Computed values

Formula & Space group & Case & Functional & Remark & Result \\
\hline
p(2×2)-O/Ir(111) (0.25 ML, fcc hollow) & - & C atom (in C7H9; bonded to 2 H and 2 C) of the adsorbed product of the step Ru(EtCp)2 → Ru(EtCp)* + EtCp*, adsorbate coverage of 0.98 per nm² & r2SCAN on r2SCAN+rVV10 geometries & the product may have lower forms & Bader charge of C (ground state) 0.03 e; Bader charge of C (with the core hole, counting its charge) -1.10 e; adsorbate's gain of Bader electrons with the core hole (which overstates the charge transfer) 0.68 \\
Mn impurity at the bcc Mo Σ7 (321)[-111] symmetric tilt GB & - & solute at the most compressed Mo site of the GB, 1 atom per 0.93 nm² & r2SCAN & this method missed its lab check & segregation energy from a substitutional site in bulk Mo (negative if bound) -0.54 eV \\
HNMe2 adsorbed on 4H-SiC(000-1), with one H on each top C atom & - & adsorbed without dissociation, 1.02/nm² & r2SCAN+rVV10 & - & net Bader charge on the adsorbate -0.01 e; vacuum level shift on adsorption 0.23 eV \\
cluster of 6 Sb atoms on a MoTe$_{2}$ monolayer & - & most favorable adsorption geometry found, cluster unreacted with the surface & PBEsol & the same calculation in r2SCAN+rVV10 missed its lab check & binding energy per atom against isolated adatoms (positive if bound) 2.07 eV; energy to detach one atom as an isolated adatom 2.58 eV; binding energy per atom against free atoms (positive if bound) 2.68 eV; energy to split into adsorbed clusters of 4 and 2 atoms 1.49 eV; energy to split into adsorbed clusters of 3 and 3 atoms 2.60 eV \\
reaction Al(CH3)2Cl* → Al(CH3)2* + Cl* on Al-terminated RuAl(100) precovered with 2.5 Me-amd per nm² & - & 1.61 nm² cell, Me-amd: N,N'-dimethylacetamidinate & r2SCAN+rVV10//rev-vdW-DF2 & the same calculation in rev-vdW-DF2 missed its lab check on clean surfaces' barriers; the saddle has no imaginary mode on a rigid slab; the layer rearranges into a higher form than its reference, and a lower one may exist & activation barrier from the adsorbed reactant 0.48 eV \\
Nb2N & P-31m & Cr migration by the interstitial mechanism & r2SCAN & not checked against measurements & migration barrier (within the (001) plane) 0.94 eV; migration barrier (in all three dimensions) 1.08 eV; solution energy at the highest saddle (against bulk Cr) 6.40 eV; energy of the true interstitial above the lowest form, where it takes a host atom's site 0.16 eV; migration barrier as a true interstitial, never resting on a host atom's site 0.78 eV \\
MoI$_{4}$* dissociation into MoI$_{3}$* and I* on Si-terminated Mo$_{3}$Si(110) with 7.4 preadsorbed Cl atoms per nm² & - & supercell area of 1.35 nm² & optB88-vdW//rev-vdW-DF2 & the same calculation in rev-vdW-DF2 missed its lab check on clean surfaces' barriers; the layer rearranges into a higher form than its reference, and a lower one may exist; any barrier to entering the layer is left out & energy of the transition state relative to the gas-phase reactant -0.93 eV \\
interstitial O in amorphous In-Ga-Zn oxide (In:Ga:Zn = 2:3:1) & - & at a site where it rests at charge 0 as a peroxide ion, with O bonded to Ga at 1.97 Å, In at 2.33 Å, In at 2.57 Å, and O bonded to In at 2.28 Å, In at 2.43 Å & DD-PBE0 & a learned potential made the glass; not checked against measurements, and a related check on crystals missed; a single hole may be bound too weakly; one site in one model & transition level below conduction band (0/-1) 1.37 eV; transition level below conduction band (-1/-2) 1.90 eV; transition level above valence band (0/-1) 2.48 eV; transition level above valence band (-1/-2) 1.94 eV \\
excess fluorine atom in a-W$_{2}$C & - & single cell, lowest-energy site, W neighbors at 2.22, 2.22, 2.31 and 2.49 Å, no ZPE & RPBE on rescaled r2SCAN geometries & not checked against measurements; the glass itself settled at a site, which makes this unsure; a most stable site has a host atom moved to another place, and a lower one may have been missed; the search's rougher settings may have chosen the wrong site or path; a learned potential made the glass & solution energy at the most stable site (per atom, from F2 gas) -1.63 eV \\
a-In–Ga–Zn–O with cation ratio In:Ga:Zn = 4:1:1 & - & Ga atom (bonded to 4 O; to 5 O without the defect; 3.75 Å from the defect) at interstitial H (charge -1; as H on metal; nearest metals In at 1.8 Å, In at 2.1 Å, Zn at 3.0 Å, In at 3.1 Å and In at 3.4 Å) & LAK on r2SCAN geometries & such values missed their lab check; a learned potential made the glass; usually not the lowest form at this charge & quadrupole coupling C_Q of ⁷¹Ga 22.6 MHz \\
oxygen interstitial near the interface between monoclinic ZrO$_{2}$(001) and amorphous SiO$_{2}$ & - & 3.6 Å into the monoclinic ZrO2 from interface 1, bonded to 1 O + 3 Zr at charge +2, bonded to 3 Zr at charge -2 & HISS & one site in one model; a metastable level in HSE06; includes a wider rearrangement of the stack; the defect moves or rebonds away from this site; its depth differs with its charge; the same calculation in HSE06 missed its lab check & transition level above valence band of monoclinic ZrO2 (-1/-2) 1.13 eV \\
amorphous indium gallium oxide with an atomic In:Ga ratio of 2:1 & - & O atom (bonded to 3 In; 3.73 Å from the defect) at interstitial H (charge +1; as a hydroxyl; nearest metals In at 2.3 Å, In at 2.5 Å, In at 2.8 Å, In at 2.8 Å and In at 2.8 Å) & HSE06 on r2SCAN geometries & such values missed their lab check; a learned potential made the glass; the sign means little, as η is near 1 & quadrupole coupling C_Q of ¹⁷O 4.71 MHz \\
a regular Ga-O bond near the interface of Al2O3 on GaN(0001) & - & 0.1 Å into the amorphous Al2O3 from interface 1, the Ga face, (0001), of GaN against Al2O3, total charge 0, reaction: Ga-O + H2O → Ga-OH + H-O & r2SCAN & one path at one site in one model; an end point may not be fully relaxed; the top is that of another move than the named bonds'; a higher saddle may be missing; only H's modes are counted; not checked against measurements & zero-point correction to the forward barrier (with hydrogen) -0.021 eV; zero-point correction to the forward barrier (with deuterium) -0.015 eV; zero-point correction to the reverse barrier (with hydrogen) -0.032 eV; zero-point correction to the reverse barrier (with deuterium) -0.022 eV; zero-point correction to the reaction energy (with hydrogen) 0.010 eV; zero-point correction to the reaction energy (with deuterium) 0.007 eV \\
(101) surface of α-cristobalite SiO$_{2}$ with a single-silanol density of 4.9 nm⁻² & - & etch step (*O)3SiF + HF(g) → (*O)2SiF2 + *OH (HF breaking the Si-O back bond; biaxially strained by -4%), cell area 1.50 nm² & transition-state theory on HSE06-D3(BJ)//r2SCAN+rVV10 & r2SCAN+rVV10 missed its lab check on barriers & log10 of the rate of crossing the barrier in s⁻¹ (from the gas at 1 Torr, per free site, 250 °C) -8.0; log10 of the rate of crossing the barrier in s⁻¹ (from the gas at 1 Torr, per free site, 600 °C) -3.7; log10 of the rate constant of crossing the barrier in s⁻¹ (from the adsorbed state, 25 °C) -15.9; log10 of the rate constant of crossing the barrier in s⁻¹ (from the adsorbed state, 250 °C) -3.8; log10 of the rate constant of crossing the barrier in s⁻¹ (from the adsorbed state, 600 °C) 2.7 \\
amorphous indium zinc oxide with an atomic In:Zn ratio of 1:2 & - & O atom (bonded to 4 Zn; 3.22 Å from the defect) at interstitial H (charge -1; as a hydroxyl; nearest metals Zn at 2.5 Å, Zn at 2.5 Å, In at 2.7 Å, In at 2.9 Å and Zn at 3.0 Å) & r2SCAN & such values missed their lab check; a learned potential made the glass; it may ionize in a larger cell; metals trap two of the electrons, and in HSE06 such forms are almost never as stable as charge +1; includes a lasting rearrangement of the glass & quadrupole coupling C_Q of ¹⁷O 2.56 MHz; field-gradient asymmetry η 0.37 \\
a-In–Ga–Zn–O with cation ratio In:Ga:Zn = 1:3:2 & - & O atom (bonded to 3 Ga; 2.86 Å from the defect) at an O vacancy with one H 2.2 Å away (charge -1; as H on metal; the missing O was bonded to 3 Ga; the metals nearest to the vacant site are Ga at 1.6 Å, Ga at 1.6 Å, Ga at 2.5 Å, Ga at 3.2 Å and Ga at 3.3 Å) & r2SCAN & such values missed their lab check; a learned potential made the glass; metals trap two of the electrons, and in HSE06 such forms are almost never as stable as charge +1 & quadrupole coupling C_Q of ¹⁷O 6.76 MHz; field-gradient asymmetry η 0.14 \\
titanium disilicide & Fddd & V$_{\mathrm{Ti}}$–B$_{\mathrm{i}}$ pair, in a hole beside the vacant site, with a the shortest axis and c the longest & RPBE & not checked against measurements & formation energy relative to that of off-center B on Ti's site -0.84 eV; formation energy relative to that of B's most stable site (extreme Ti-rich limit, where a native defect costs no energy) 3.51 eV; formation energy relative to that of B's most stable site (extreme Si-rich limit, where a native defect costs no energy) 0.14 eV; formation energy relative to that of B's most stable site (chemical potentials midway between their two extremes) 1.82 eV \\
TaSi2 & P6222 & Rh migration by the vacancy mechanism, on Si's site, paired with a vacancy of Si & optB86b-vdW on r2SCAN geometries & not checked against measurements; activation energies built on it missed their lab check & migration barrier (along [001]) 0.84 eV; upper bound on the migration barrier (in all three dimensions) 1.21 eV; top of the highest hop in which the guest moves (above the lowest guest-vacancy pair) 0.76 eV \\
amorphous Ta$_{3}$N$_{5}$ network & - & one He atom, min.-energy site, 1 cell, d(center–nearest atom) = 2.82 Å in pristine glass, min. contact d(He···N) = 2.84 Å & rev-vdW-DF2 on r2SCAN+rVV10 geometries & not checked against measurements; a learned potential made the glass & solution energy (from the free gas, negative if bound) 0.00 eV \\
α-Al2O3 & R-3c & N on O's site next to Zr on Al's site, charge +1, spin 1/2, about C1 symmetry, nucleus: Al with 5 O at 1.81 to 2.03 Å and 1 N at 1.93 Å, 1.93 Å from the atom with the most spin & DD-PBE0 on HSE06 geometries & - & net spin on the atom (in its Voronoi cell) 0.000 electrons \\
monoclinic ZrO2 & P21/c & Se on O's site, on the O site with 4 Zr neighbours at a mean 2.21 Å, net spin 1 μB at charge +5 and 0 μB at charge +4 & HSE06 & it has rearranged away from the named sites; one charge is never the lowest (negative U); an unsure charge correction; such energies were too low in their lab check & vertical emission energy if radiative (electron capture at charge +5) 4.07 eV \\
Al$_{3}$InP$_{4}$ & P-43m & Ni$_{\mathrm{i}}$ center, atomically ordered alloy, growth limit most favourable to defect formation, nickel chemical potential of -0.47 eV measured from the element & r2SCAN with HSE06 band edges & a lower state may be missing; the defect may not keep this charge in a larger cell; an unsure finite-size correction; not checked against measurements & formation energy with Fermi level at valence band top (charge +3) 1.05 eV \\
amorphous indium gallium oxide with an atomic In:Ga ratio of 1:2 & - & O atom (bonded to 3 Ga; 3.00 Å from the defect) at an O vacancy holding one H (charge +1; as H on metal; the missing O was bonded to 1 In and 2 Ga; nearest metals Ga at 1.9 Å, In at 2.3 Å, Ga at 2.5 Å, Ga at 2.8 Å and Ga at 3.5 Å) & LAK on r2SCAN geometries & such values missed their lab check; a learned potential made the glass & quadrupole coupling C_Q of ¹⁷O 5.50 MHz \\
bare Al(111) slab & - & C atom (in C3H9Si; bonded to 3 H and Si; one of 3 alike) of the adsorbed product of the step SiHMe3 → SiMe3* + H*, adsorbate coverage of 0.91 per nm² & RPBE ΔSCF on r2SCAN+rVV10 geometries & not checked against measurements; the product may have lower forms & core-level C 1s binding-energy shift (relative to C bonded to 3 H and Si in gaseous SiHMe3, after adding the adsorbate-free surface's work function) -1.92 eV \\